formula & case & functional & remark & result \\
\hline
Mg and Hf co-doped wurtzite AlN (8.33% and 8.33% of cation sites, respectively) & (0001) thin film, -3% epitaxial strain, one Al$_{40}$Mg$_4$Hf$_4$N$_{48}$ SQS supercell, lowest unconstrained path found for ferroelectric switching of 48 f.u. & DFT-LDA & not checked against measurements & barrier height for polarization switching 96.0 meV per formula unit \\
wurtzite AlN with Mg on 16.7% of the cation sites and Si on 16.7% of the cation sites & (0001) film at +1% biaxial strain, one quasi-random Al32Mg8Si8N48 cell, uniform polarization reversal through the layered hexagonal structure & DFT-LDA & not checked against measurements & barrier height for polarization switching 329.7 meV per formula unit; reaction energy of polarization switching, E$_{final}$ − E$_{initial}$, without dopant rearrangement 0.7 meV per formula unit; spontaneous polarisation along c, taken as half the switched charge 130.5 μC/cm² \\
polar orthorhombic (Pca21) ZrO2 with uncompensated vacancies on 3.12% of the O sites & (111) film at 0% biaxial strain, Zr32O62 cell, uniform polarization reversal with oxygen crossing the cation planes, through Pbcm & DFT-LDA & not checked against measurements & barrier height for polarization switching 114.4 meV per formula unit; reaction energy of polarization switching, E$_{final}$ − E$_{initial}$, without dopant rearrangement 2.5 meV per formula unit; spontaneous polarisation along c, taken as half the switched charge 63.6 μC/cm² \\
AlN in the wurtzite structure with 12.5% Mg and 12.5% Hf cation substitution and sequential dopant filling of adjacent basal planes & no applied stress, Al$_{36}$Mg$_6$Hf$_6$N$_{48}$ supercell, polarity inversion in 48 f.u. via the lowest-energy unconstrained route found & DFT (PBEsol) & not checked against measurements & barrier height for polarization switching 78.8 meV per formula unit \\
HfO$_2$ (polar orthorhombic, No. 29) doped with La and V on 9.38% and 9.38% of the cation sites respectively & stress-free, one Hf$_{26}$La$_3$V$_3$O$_{64}$ SQS, most favourable unconstrained ferroelectric reversal path identified in a cell of 32 f.u. & r2SCAN+rVV10 & not checked against measurements; the polar phase is strongly distorted; the path passes a structure below both polar states & barrier height for polarization switching 26.0 meV per formula unit \\
wurtzite BeO with 41.7% Zn on the cation sublattice & stress-free, one Be$_{28}$Zn$_{20}$O$_{48}$ SQS, most favourable unconstrained ferroelectric reversal path identified in a cell of 48 f.u. & DFT-LDA & not checked against measurements & barrier height for polarization switching 54.2 meV per formula unit \\
europium-doped ZrO$_2$ in the polar Pca2_1 phase, Eu on 6.25% of cation sites with compensating V_O on 1.56% of O sites & stress-free, single Zr$_{30}$Eu$_2$O$_{63}$ special quasirandom structure, collective polarization reversal through the nonpolar tetragonal intermediate & HSE06 on r2SCAN+rVV10 geometries & not checked against measurements & barrier height for polarization switching 27.8 meV per formula unit \\
ZrO$_2$ (polar orthorhombic, No. 29) doped with La and Ta on 6.25% and 6.25% of the cation sites respectively & biaxially strained (+2%) (001) film, single Zr$_{28}$La$_2$Ta$_2$O$_{64}$ SQS, coherent polarization reversal by exchange of the polar and nonpolar spacer layers & HSE06 on r2SCAN+rVV10 geometries & not checked against measurements; the path passes a structure below both polar states; the band's highest image may be no saddle & barrier height for polarization switching 17.0 meV per formula unit \\
wurtzite AlN with Mg on 8.33% of the cation sites and Zr on 8.33% of the cation sites & (0001) film at +3% biaxial strain, one quasi-random Al40Mg4Zr4N48 cell, uniform polarization reversal through the layered hexagonal structure & r2SCAN+rVV10 & not checked against measurements & barrier height for polarization switching 136.5 meV per formula unit; reaction energy of polarization switching, E$_{final}$ − E$_{initial}$, without dopant rearrangement -0.7 meV per formula unit; spontaneous polarisation along c, taken as half the switched charge 106.9 μC/cm² \\
Mg and Sn co-doped wurtzite GaN (4.17% and 4.17% of cation sites, respectively) & stress-free, one Ga$_{44}$Mg$_2$Sn$_2$N$_{48}$ SQS, most favourable unconstrained ferroelectric reversal path identified in a cell of 48 f.u. & r2SCAN meta-GGA & not checked against measurements & barrier height for polarization switching 107.6 meV per formula unit \\
gadolinium-doped HfO$_2$ in the polar Pca2_1 phase, Gd on 6.25% of cation sites with compensating V_O on 1.56% of O sites & (111) thin film, -1% epitaxial strain, one Hf$_{30}$Gd$_2$O$_{63}$ SQS supercell, lowest unconstrained path found for ferroelectric switching of 32 f.u. & r2SCAN meta-GGA & not checked against measurements & barrier height for polarization switching 36.8 meV per formula unit \\
wurtzite AlN with Si on 2.08% of the cation sites and C on 2.08% of the anion sites & stress-free, one quasi-random Al47SiCN47 cell, lowest unconstrained path found for polarization reversal in 48 formula units & DFT-LDA & not checked against measurements & barrier height for polarization switching 91.7 meV per formula unit \\
polar orthorhombic (Pca21) ZrO$_2$ & biaxial strain +2% in the (011) film plane, domain-wall-free switching through Pbcm with oxygen anions penetrating the cation planes & HSE06 on r2SCAN+rVV10 geometries & not checked against measurements & barrier height for polarization switching 166.3 meV per formula unit \\
polar orthorhombic (Pca21) HfO2 with Er on 6.25% of the cation sites and compensating vacancies on 1.56% of the O sites & (111) film at 0% biaxial strain, one quasi-random Hf30Er2O63 cell, lowest unconstrained path found for polarization reversal in 32 formula units & HSE06 on r2SCAN+rVV10 geometries & not checked against measurements & barrier height for polarization switching 44.3 meV per formula unit \\
yttrium-doped HfO$_2$ in the polar Pca2_1 phase, Y on 6.25% of cation sites with compensating V_O on 1.56% of O sites & (001) thin film, in-plane biaxial strain -3%, one Hf$_{30}$Y$_2$O$_{63}$ quasirandom supercell, homogeneous ferroelectric switching along the Pbcm path in which O²⁻ penetrates the cation planes & HSE06 on r2SCAN+rVV10 geometries & not checked against measurements & barrier height for polarization switching 143.2 meV per formula unit \\
Ca and Zr co-doped wurtzite GaN (16.7% and 16.7% of cation sites, respectively) & (0001) thin film, +2% epitaxial strain, one Ga$_{32}$Ca$_8$Zr$_8$N$_{48}$ SQS supercell, lowest unconstrained path found for ferroelectric switching of 48 f.u. & r2SCAN meta-GGA & not checked against measurements & barrier height for polarization switching 67.4 meV per formula unit \\